Calculated properties

Crystal & Space group & System & Functional & Remark & Result \\
\hline
beta-silicon nitride & - & pair made of a substitutional Mg impurity at the Si site and a substitutional Mg impurity at the Si site (MgSi–MgSi), charge -2, atom: N with 2 Si at 1.62 to 1.65 Å and 1 Mg at 1.93 Å, 1.9 Å from the defect & r2SCAN ΔSCF & such values missed their lab check & ΔE$_{B}$(N 1s) relative to the same site in the perfect lattice -2.56 eV; N 1s binding energy minus its site-averaged value in the defect-free lattice -2.46 eV; initial-state component of the nitrogen 1s XPS chemical shift, referenced to the same crystallographic site in the defect-free host -2.62 eV; final-state relaxation contribution to the N 1s BE shift from the perfect-lattice value at the same site 0.06 eV \\
Mo-Al compound Mo$_{3}$Al & Pm-3n, No. 223 & V_Al–P complex, P next to 12 Mo, including the vacancy's formation, P taken from PH3 with release of H2, removed Al referred to the pure element & PBEsol on rescaled r2SCAN geometries & not checked against measurements & dissolution energy neglecting zero-point vibrations -0.18 eV; energy of solution corrected for zero-point vibrations using r2SCAN frequencies -0.38 eV \\